Mg2SnSiP4 (I-4)
functional: r²SCAN
hole mass (harmonic mean over directions): 0.446 m_e

SnMnY2O6 (R3)
functional: r²SCAN
largest spin moment on one atom: 4.315 μB

InCuPdTi (F-43m)
functional: r²SCAN
lattice constant a: 6.310 Å
density: 8.795 g/cm³
mean distance to the nearest neighbour: 2.732 Å
shortest distance between two atoms: 2.732 Å

CsClF2 (Pnnm), neutral F vacancy, 32-atom cell
functional: GGA-PBEsol
calculated widest gap near the Fermi level: 2.309 eV
calculated gap between filled and empty levels: 1.233 eV

AlCuSTe (I2_12_12_1), substitutional Cd impurity at the Al site, substituted fraction x = 1/8
functional: r²SCAN
substitution energy: 1.02 eV

NaN3 (R-3m), neutral Na interstitial, 32-atom cell, N-rich
functional: DFT-LDA
remark: doubtful: it includes the strain energy of another functional's geometry
formation energy: 2.96 eV

Fe3GaSi2 (P6/mmm), neutral C interstitial, 36-atom cell, from the pure elements
functional: GGA-PBEsol
formation energy: 2.39 eV

Pd9TaCdMg (I4/mmm)
functional: HSE
density of states within about 0.4 eV of the Fermi level: 0.431 states/eV per atom